We ran HSE06 on a (11$\bar{2}$0)-oriented YZnAsO surface (R$\bar{3}$m) (9.8 Å thick film) and found that its electron affinity is 2.7 eV.

Measurements on ZnTe (F-43m) find an electron affinity of 3.5 eV (approximate value). When a (010)-oriented ZnTe surface (Pmmn) (6.6 Å thick film) is calculated with HSE06, the electron affinity is 3.4 eV.

When a (010)-oriented SrAgVTe$_{3}$ surface (P2$_{1}$/m) (8.4 Å thick film) is calculated with HSE06, the electron affinity is 4.0 eV.

When a (001)-oriented SnGe$_{3}$ surface (Cmcm) (8.3 Å layer with hydrogen surface passivation) is calculated with HSE06, the electron affinity is 3.3 eV.